Calculated properties

HSE06 hybrid DFT run on Pt2 Rb1 S3 (#166), As substituting for S (AsS) finished: transition level above valence band (+1/0) = 0.46 eV, transition level below conduction band (+1/0) = 1.71 eV, transition level above valence band (0/-1) = 1.04 eV, transition level below conduction band (0/-1) = 1.13 eV
HSE06 hybrid DFT run on NaW2O5(AsO4) (P212121), Pm on Na's site (remark: further charges may be stable; 4f levels left out) finished: transition level above valence band (+2/+1) = 3.07 eV, transition level below conduction band (+2/+1) = 0.15 eV
DD-RSH-CAM run on rutile TiO2 (#136), Ir substituting for Ti (IrTi) (remark: further charges may be stable) finished: transition level above valence band (+3/+2) = 0.66 eV, transition level below conduction band (+3/+2) = 3.41 eV, transition level above valence band (+2/+1) = 1.06 eV, transition level below conduction band (+2/+1) = 3.01 eV, transition level above valence band (+1/0) = 1.60 eV, transition level below conduction band (+1/0) = 2.47 eV
HSE06 hybrid DFT run on BaGa4O7 (Pmn21), K on Ba's site (remark: further charges may be stable) finished: transition level above valence band (0/-1) = 0.82 eV, transition level below conduction band (0/-1) = 3.76 eV